With DD-r2SCAN, we obtain for silicon-site lead in α-quartz silicon(IV) oxide in #154 (net magnetization 1 μB (q = -1), 0 μB (q = -2)) (remark: such values missed their lab check) a vertical optical emission energy, conduction band to defect, charge -1 before capture of 1.92 eV, a vertical electron photoionization energy of the defect in charge state -2 of 6.01 eV, a vertical emission energy for recombination of a valence band hole with the defect in charge state -2 of 4.57 eV and a vertical hole photoionization energy of the defect in charge state -1 of 8.66 eV.
Calculations on a vacancy of O in monoclinic ZrO2 in P21/c (on the O site with 3 Zr neighbours at a mean 2.09 Å, net spin 1 μB at charge +1 and 0 μB at charge 0, in a metastable form at charge 0) with HSE06 (remark: such energies were too low in their lab check) yield a vertical optical emission energy, conduction band to defect, charge +1 before capture of 0.28 eV and a vertical electron photoionization energy of the defect in charge state 0 of 2.08 eV.
Calculations on interstitial O in monoclinic HfO2 in P21/c (net spin 0 μB at charge +2 and 1 μB at charge +1) with HSE06 (remark: a lower electronic state was found; such energies were too low in their lab check) yield a vertical optical emission energy, conduction band to defect, charge +2 before capture of 0.82 eV.
With DD-r2SCAN, we obtain for the complex formed by antisite silicon on the nitrogen sublattice and a nitrogen vacancy in beta-trisilicon tetranitride (N sites: CN = 3 to Si, d_avg = 1.73 Å, and CN = 3 to Si, d_avg = 1.74 Å, M = 1 μB (q = +1), 0 μB (q = 0), metastable at q = +1) (remark: such values missed their lab check) a vertical optical emission energy, conduction band to defect, charge +1 before capture of 3.80 eV, a vertical electron photoionization energy of the defect in charge state 0 of 5.81 eV, a vertical emission energy for recombination of a valence band hole with the defect in charge state 0 of 1.14 eV and a vertical hole photoionization energy of the defect in charge state +1 of 3.15 eV.
Calculations on interstitial nitrogen in α-gallium mononitride (net magnetization 2 μB (q = +1), 1 μB (q = 0)) with HISS (remark: such values missed their lab check) yield a vertical optical emission energy, conduction band to defect, charge +1 before capture of 0.75 eV, a vertical electron photoionization energy of the defect in charge state 0 of 2.73 eV, a vertical emission energy for recombination of a valence band hole with the defect in charge state 0 of 1.33 eV and a vertical hole photoionization energy of the defect in charge state +1 of 3.31 eV.
Calculations on an interstitial rhodium atom in 4H-carborundum (net magnetization 2 μB (q = +1), 1 μB (q = 0), metastable geometry for q = +1) with r2SCAN (remark: a lower electronic state was found; such energies were too low in their lab check) yield a vertical optical emission energy, conduction band to defect, charge +1 before capture of 1.54 eV, a vertical electron photoionization energy of the defect in charge state 0 of 2.52 eV, a vertical emission energy for recombination of a valence band hole with the defect in charge state 0 of 0.08 eV and a vertical hole photoionization energy of the defect in charge state +1 of 1.06 eV.
Calculations on the complex formed by a monovacancy and an interstitial chlorine atom in c-elemental silicon (net magnetization 1 μB (q = +2), 0 μB (q = +1)) with DD-r2SCAN (remark: may be a broken-symmetry spin state; such values missed their lab check) yield a vertical optical emission energy, conduction band to defect, charge +2 before capture of 0.99 eV, a vertical electron photoionization energy of the defect in charge state +1 of 1.14 eV and a vertical hole photoionization energy of the defect in charge state +2 of 0.16 eV.
With r2SCAN, we obtain for Re on Ga's site in zinc-blende GaAs in F-43m (net spin 1 μB at charge +1 and 0 μB at charge 0) (remark: such energies were too low in their lab check) a vertical optical emission energy, conduction band to defect, charge +1 before capture of 0.76 eV, a vertical electron photoionization energy of the defect in charge state 0 of 0.88 eV, a vertical emission energy for recombination of a valence band hole with the defect in charge state 0 of 0.08 eV and a vertical hole photoionization energy of the defect in charge state +1 of 0.20 eV.
Calculations on gallium-site technetium in indium gallium zinc oxide (InGaZnO4) in #10 (ordered cations, spin moment of 1 μB in the +3 charge state and 2 μB in the +2 charge state) with r2SCAN (remark: one charge would lose its carrier to a band; such energies were too low in their lab check) yield a vertical optical emission energy, conduction band to defect, charge +3 before capture of 1.25 eV and a vertical hole photoionization energy of the defect in charge state +3 of 0.54 eV.
Calculations on an oxygen divacancy in β-gallium sesquioxide (O sites: CN = 3 to Ga, d_avg = 1.91 Å, and CN = 4 to Ga, d_avg = 2.01 Å, M = 1 μB (q = +3), 0 μB (q = +2), metastable at q = +2) with DD-r2SCAN (remark: one charge is never the lowest (negative U); the pair isn't bound at some charges; the host also self-traps holes; such values missed their lab check) yield a vertical emission energy for recombination of a valence band hole with the defect in charge state +2 of 1.08 eV and a vertical hole photoionization energy of the defect in charge state +3 of 4.00 eV.